formula & symmetry & functional & remark & result \\
\hline
Re6ZnAl2 & I4/mmm & DFT (r2SCAN) & - & magnetic moment 0.0 μB/atom \\
cubic NaF(100) on top of cubic Bi$_{12}$GeO$_{20}$(100) & - & r2SCAN+rVV10 with HSE06 band edges & - & E$_v$(NaF) - E$_v$(Bi$_{12}$GeO$_{20}$) -2.41 eV; E$_c$(NaF) - E$_c$(Bi$_{12}$GeO$_{20}$) 3.06 eV \\
monoclinic Ta$_2$Se$_3$(10$\bar{1}$)/cubic SrO(100) & - & r2SCAN+rVV10 with HSE06 band edges & this method failed a lab check: a barrier's change between two metals on one substrate & Schottky barrier height for electrons 3.79 eV; Schottky barrier height for holes 0.986 eV \\
hexagonal ZrNi$_3$(10$\bar{1}$0)/hexagonal Si$_3$N$_4$(10$\bar{1}$0) & - & r2SCAN+rVV10 & - & closest atomic contact across the interface 2.05 Å; interface dipole (ID) -1.45 eV \\
Li$_2$ZnBe$_3$B$_2$O$_8$ & P$\bar{4}$, no. 81 & PBE0 & - & PBE0 band gap 8.19 eV \\
cubic CaF$_2$(110) on top of cubic Cu$_3$TaSe$_4$(110) & - & r2SCAN+rVV10 with HSE06 band edges & - & E$_v$(CaF$_2$) - E$_v$(Cu$_3$TaSe$_4$) -4.17 eV; E$_c$(CaF$_2$) - E$_c$(Cu$_3$TaSe$_4$) 2.93 eV \\
hexagonal ZnO(11$\bar{2}$0)/TiO$_2$(101) [I4$_1$/amd], coincidence cell 2 & - & r2SCAN+rVV10 & - & work of separation 0.848 J/m^2; closest atomic contact across the interface 1.94 Å; interface dipole (ID) -0.0260 eV \\
orthorhombic Cu$_2$SnTe$_3$(010)/cubic MgO(100) & - & r2SCAN+rVV10 & - & closest atomic contact across the interface 2.98 Å; interface dipole (ID) 0.325 eV \\
Fd-3m MgSc2S4(110) on R3m GeTe(11-20) & - & r2SCAN+rVV10 & - & work of separation 0.565 J/m^2; closest atomic contact across the interface 2.48 Å; interface dipole (ID) -0.264 eV \\
cubic RbF(100)/rhombohedral Ba$_3$P$_2$O$_8$(0001) & - & r2SCAN+rVV10 & - & work of separation 0.500 J/m^2; closest atomic contact across the interface 2.62 Å; interface dipole (ID) -0.0519 eV \\
BiScO3/CaHf0.5Sn0.5O3 on YLuO3(001) & - & a dielectric-dependent hybrid + SOC & this method failed a lab check: barrier for electrons & E$_c$(CaHf$_{0.5}$Sn$_{0.5}$O$_3$) - E$_c$(BiScO$_3$) 1.58 eV \\
Pnma Ba3GeO(010) on P41212 TeO2(100) & - & r2SCAN+rVV10 with HSE06 band edges & - & E$_v$(Ba$_3$GeO) - E$_v$(TeO$_2$) 2.56 eV; E$_c$(Ba$_3$GeO) - E$_c$(TeO$_2$) -0.986 eV \\